Simulation summary

crystal, space group, case, theory, E_vac − E_VBM [eV], lab value
SnSi3(010) surface, "Fmm2, #42", 14.5 Å thick hydrogen-passivated film, rSCAN, 4.55, -
Sn2Ge4Se3Te3(010) surface, "Cm, #8", slab thickness = 12.5 Å, rev-vdW-DF2, 4.73, -
GeSiO4(010) surface, "Cmmm, #65", slab thickness = 12.4 Å, PBEsol, 7.85, -
zinc-blende CdS(110) surface, "F-43m, #216", slab thickness = 6.3 Å, PBE, 5.90, "CdS (phase not stated): ionisation energy 6.7 eV (single crystal, (110) face, 1x1 surface)"